Computed values

| formula | symmetry | case | theory | remark | result |
|---|---|---|---|---|---|
| the reaction CH3C(C)CH* → CH3CC* + CH* on Al/Ni-terminated NiAl(110) | - | - | rev-vdW-DF2 | - | C-C distance in the transition state (breaking bond) 2.27 Å; magnitude of the transition state's imaginary frequency (rigid slab) 226 cm-1; net Bader charge on the adsorbate in the transition state -2.48 e; zero-point correction to the forward barrier -0.10 eV |
| diamond cubic Si | Fd-3m | gallium-vacancy complex, spin-polarized, total moment 1 μB at charge state 0 and 2 μB at charge state -1 | HSE06 + one-dimensional multiphonon theory | the spin is unsure; from an extrapolated curve; other routes probably dominate; such values missed their lab check badly, and real capture can be far faster | direct multiphonon capture cross-section at 300 K (hole capture at charge -1) 6.2e-22 cm²; direct multiphonon capture cross-section at 450 K (hole capture at charge -1) 7e-20 cm²; direct multiphonon capture coefficient at 300 K (hole capture at charge -1) 9.6e-15 cm³/s; activation energy of the capture cross-section near 300 K (hole capture at charge -1) 0.32 eV |
| bare Cu(111) | - | ordered monolayer of the phosphonic acid C6H7O3P (R-PO(OH)2 → RPO3* + H2, R = phenyl), 3.64 molecules per nm², 1 per cell | optB88-vdW on rev-vdW-DF2 geometries | not checked against measurements | reaction energy per molecule (from the uncoated surface and the gas, negative if favourable) -0.81 eV |
| the reaction Ta(CO)4* → Ta(CO)3* + CO* on Si-terminated TaSi2(10-12) | - | - | harmonic transition-state theory on r2SCAN+rVV10//rev-vdW-DF2 | the same calculation in rev-vdW-DF2 missed its lab check on barriers; the surface itself rearranges; the barrier may be too low, as DFT didn't follow the whole path | log10 of the forward rate constant in s⁻¹ (200 °C) 9.3; log10 of the forward rate constant in s⁻¹ (300 °C) 10.0; log10 of the forward rate constant in s⁻¹ (400 °C) 10.5 |
| reaction RhCl(PF3)2(g) + O2(g) → Rh(s) + 2 POF3(g) + 1/2 Cl2(g) | - | - | rev-vdW-DF2 | this method missed its lab check, putting depositions too far uphill | electronic reaction energy -4.79 eV; reaction free energy with each gas at 1 bar (200 °C) -4.89 eV; reaction free energy with each gas at 1 bar (300 °C) -4.90 eV; reaction free energy with each gas at 1 bar (400 °C) -4.92 eV |
| amorphous InGaZnO4 with a low mass density of 5.24 g cm⁻³ | - | Zn atom (bonded to 4 O at 1.92 to 2.07 Å), non-defective cell, melt-quench realization 5 | LAK on r2SCAN geometries | such values missed their lab check; a learned potential made the glass | quadrupole coupling C_Q of ⁶⁷Zn -15.9 MHz |
| gas-phase dissociative ionization e⁻ + nPrNH2 → NH2CH2CH2 + CH3⁺ + 2 e⁻ | - | parent molecule: propylamine | ωB97M-V//ωB97X-D3(BJ) | - | thermochemical threshold energy at 0 K 13.53 eV |
| α-cristobalite SiO2(101) slab terminated by 4.9 single Si–OH groups per nm² of surface | - | etch step (*O)3GeF + HF(g) + H2O(g) → (*O)2GeF2 + *OH + H2O(g) (HF breaking the Ge-O back bond, with H2O as the proton's relay; Ge in place of the reacting Si atom), in-plane cell area of 1.63 nm² | HSE06-D3(BJ)//r2SCAN+rVV10 with a ωB97M-V cluster correction | r2SCAN+rVV10 missed its lab check on barriers; a barrierless path may exist; a higher saddle may lie on the way; a lower path may exist; the saddle covers only a later part of the step | activation barrier (from the adsorbed state) 0.95 eV; transition-state energy (relative to the separated reactants) -0.31 eV |
| vacuum-separated ZrO2 (101) slab containing 8 cation planes and constructed from the non-centrosymmetric orthorhombic structure (space group Pca2_1) | - | polar axis ∥ c, surface O-to-F exchange (2 F per O) at a coverage of 2 exchanged O per 37 Å² on each face | one-shot HSE06 on r2SCAN+rVV10 orbitals and geometries | not checked against measurements; includes the effect of the field from its faces' net charge; it may have no barrier to the lower form; only metastable | excess energy per surface area (mean of both faces, relative to the crystal and free HF and H2O at 0 K) -0.279 J/m²; energy relative to the bulk monoclinic (P21/c) phase and free HF and H2O at 0 K -18.3 meV per cation; energy change from the bare film (per O replaced by 2 F, taking up HF and giving off H2O, negative if favorable) -2.383 eV |
| the reaction MoOF4* → MoOF3* + F* on Mo(111) | - | - | optB88-vdW//rev-vdW-DF2 | the same calculation in rev-vdW-DF2 missed its lab check; it probably has a faster way to split | activation barrier from the adsorbed reactant 0.07 eV; energy of the transition state relative to the gas-phase reactant -4.64 eV |
| (0001) face of beta-Si3N4 carrying 6.0 NH2 and 6.0 NH groups per square nanometer | - | etch step (*N)2(*NH)SiH + HF(g) → (*N)2(*NH)SiF + H2(g) (HF replacing H), in-plane cell area of 1.50 nm² | transition-state theory on HSE06-D3(BJ)//r2SCAN+rVV10 with a ωB97M-V cluster correction | r2SCAN+rVV10 missed its lab check on barriers | log10 of the rate of crossing the barrier in s⁻¹ (from the gas at 1 Torr, per free site, 25 °C) -16.6; log10 of the rate of crossing the barrier in s⁻¹ (from the gas at 1 Torr, per free site, 250 °C) -8.3; log10 of the rate of crossing the barrier in s⁻¹ (from the gas at 1 Torr, per free site, 600 °C) -3.7; log10 of the rate constant of crossing the barrier in s⁻¹ (from the adsorbed state, 25 °C) -14.2; log10 of the rate constant of crossing the barrier in s⁻¹ (from the adsorbed state, 250 °C) -2.6; log10 of the rate constant of crossing the barrier in s⁻¹ (from the adsorbed state, 600 °C) 3.6 |
| a 3-layer stack of α-In2Se3 (fourfold side down) in AbBcA CbBaC AbBcA stacking | - | sites lettered from the bottom, anions in capitals | DFT (LDA) | not checked against measurements; rough, as the gap is nearly or fully closed | mean electrostatic potential at layer 2's atoms minus layer 1's (from the bottom) -703.2 mV; mean electrostatic potential at layer 3's atoms minus layer 2's (from the bottom) -663.9 mV |
| HfSiO4 | I41/amd | fluorine substitutional on oxygen paired with a vacancy on the oxygen sublattice, C1-symmetric defect with net charge +1 | RPBE at r2SCAN's lattice | - | bond length F-Si (at the defect) 1.806 Å |
| CH2N(ads) → HCN(ads) + H(ads) on HfSi(210) (Si termination, b < c < a setting) | - | - | harmonic transition-state theory on r2SCAN+rVV10//rev-vdW-DF2 | the same calculation in rev-vdW-DF2 missed its lab check on barriers | log10 of the forward rate constant in s⁻¹ (200 °C) 1.2; log10 of the forward rate constant in s⁻¹ (300 °C) 3.4; log10 of the forward rate constant in s⁻¹ (400 °C) 4.9; log10 of the backward rate constant in s⁻¹ (300 °C, per site at unit coverages) 7.7 |
| gaseous bis(1-dimethylamino-2-methyl-2-propoxo)tin (Sn(dmamp)2) | - | C atom (bonded to O and 3 C; one of 2 alike), free molecule | PBEsol ΔSCF on r2SCAN+rVV10 geometries | - | core-level C 1s binding energy (from the vacuum level, calibrated to one measured line) 291.26 eV; core-level C 1s binding-energy shift (relative to C bonded to 4 H in gaseous CH4) 0.42 eV |
| attack of aqueous F⁻ that breaks the Si–Si bond of the SiGe cluster model SiH(GeH3)2-SiH3 | - | 1 M etchant, 3 more waters treated explicitly, associative channel | ωB97M-V/C-PCM//B3LYP-D4 | this method missed its lab check; no saddle was found, so a constrained structure stands in for it | Gibbs energy of the second transition state relative to the separated reactants (Si-Si breaks, 25 °C) 99.4 kJ/mol |
| a-In–Ga–Zn–O with cation ratio In:Ga:Zn = 1:4:1 | - | Ga atom (bonded to 4 O; 2.77 Å from the defect) at interstitial H (charge +1; as a hydroxyl; nearest metals Ga at 2.4 Å, Ga at 2.6 Å, In at 2.6 Å, Ga at 2.8 Å and Ga at 2.9 Å) | LAK on r2SCAN geometries | such values missed their lab check; a learned potential made the glass; includes a lasting rearrangement of the glass | quadrupole coupling C_Q of ⁷¹Ga -15.9 MHz |
| reaction Ru(C2H5)Cp(CO)2* + O* → Ru(CH3CH)Cp(CO)2* + OH* on Ru(10-15) | - | - | harmonic transition-state theory on RPBE//rev-vdW-DF2 | - | log10 of the forward rate constant in s⁻¹ (200 °C, per site at unit coverages) -7.4; log10 of the forward rate constant in s⁻¹ (300 °C, per site at unit coverages) -3.8; log10 of the forward rate constant in s⁻¹ (400 °C, per site at unit coverages) -1.2; log10 of the backward rate constant in s⁻¹ (300 °C, per site at unit coverages) -6.5 |
| isolated neutral Se–Cd atom pair | - | lowest-lying state found, taken as positive with the positive pole at Cd | scalar-relativistic r2SCAN | - | dipole moment (0.7 Å apart) 0.93 D; dipole moment (0.8 Å apart) -1.01 D; dipole moment (0.9 Å apart) -0.95 D; dipole moment (1 Å apart) -0.20 D; dipole moment (1.1 Å apart) 0.48 D; dipole moment (1.2 Å apart) 1.08 D |
| Al3V | I4/mmm | off-stoichiometric, +0.2 at.% Al, Strukturbericht D0_22 | PBEsol + dilute-defect thermodynamics | the same calculation in r2SCAN missed its lab check on diffusion in compounds; a lower path may exist; uses lower magnetic states in which it wasn't relaxed | effective activation energy at 300 °C of diffusion by the divacancy, formation plus migration (along c) 4.79 eV |
| CH3CH2CH2CH3/CoSi2(111) (Si-terminated) | - | - | optB88-vdW//rev-vdW-DF2 | the same calculation in rev-vdW-DF2 missed its lab check | adsorption energy (negative if bound) -0.46 eV; formation energy (against CH4(g) and H2(g)) 1.50 eV |
| corundum (Al2O3) | - | carbon substitutional on oxygen paired with a gallium substitutional on aluminum, C1-symmetric defect with net charge +2 | RPBE at r2SCAN's lattice | - | mean distance from C to 2 O neighbours (for the defect's C) 1.538 Å |
| A-type La2O3 | - | manganese substitutional on lanthanum, μ_tot(q = +1) = 3 μB, μ_tot(q = 0) = 4 μB, q = 0 in a metastable atomic configuration | DFT-HSE06 | one charge is never the lowest (negative U); such barriers missed their lab check, and real ones can be far lower | Marcus capture barrier (electron capture at charge +1) 0.64 eV |
| O vacancy near the amorphous Al2O3/amorphous SiO2 interface | - | 2.1 Å into the amorphous Al2O3 from interface 1, total charge +1, reaction: H in the O vacancy → the vacancy + H on a nearby anion | HSE06 + transition-state theory with a kT/h prefactor | one path at one site in one model; the products have a lower arrangement; not checked against measurements | log10 of the zero-point-corrected reverse rate per second (at 125 °C) 8.9; log10 of the zero-point-corrected reverse rate per second (at 400 °C) 10.8 |